formula	space group	method	calculated band gap E_g [eV]
TiV2Re3	P4/mmm	r²SCAN	0.00
CuRh2O6	Pmn21	HSE06	0.64
Zr₂Ta₄C₃As₃	C2/c, no. 15	r²SCAN	0.00
MgGe(BO₃)₂	R3̄, no. 148	r²SCAN	5.40
CsLi₂SbI₆	R3̄, no. 148	HSE06	3.27
thorium iron silicide ThFe₂Si₂	I4/mmm, no. 139	HSE06	0.00
KCo(SO₄)₂	P1̄, no. 2	HSE06	2.70
Ra(BF₄)Cl	Pmn2₁, no. 31	HSE06	7.05